Calculated properties

| crystal | symmetry | functional | remark | bulk-to-shear modulus ratio | longitudinal speed of sound [km s⁻¹] | vt [km s⁻¹] | average acoustic velocity [km s⁻¹] | T_Debye [K] | minimum phonon thermal conductivity [W/m-K] |
|---|---|---|---|---|---|---|---|---|---|
| Sr4YIn5 | P4/mmm | DFT (r2SCAN) | metallic, and in good metals electrons carry most of the heat | 1.70 | 3.45 | 1.98 | 2.20 | 207 | 0.41 |